First-principles data

| compound | symmetry | functional | magnetic moment per atom [μB/atom] |
|---|---|---|---|
| α-magnesium hydride | P42/mnm | hybrid DFT (HSE06) | 0.00 |
| GaZnAsS | R3m | r²SCAN+rVV10 | 0.00 |
| TiNb4O5 | P4/mmm | DFT (r2SCAN) | 0.00 |
| ordered ZnSnAs1.5P0.5 | C2 | r²SCAN+rVV10 | 0.00 |
| Bi3NaS5 | P-1 | r²SCAN+rVV10 | 0.00 |
| Cu3AsO3 | R3c | r²SCAN+U | 0.00 |
| Zn4Si8O23B2 | C2 | DFT (r2SCAN) | 0.00 |
| InSBr | Pmmn | hybrid DFT (HSE06) | 0.00 |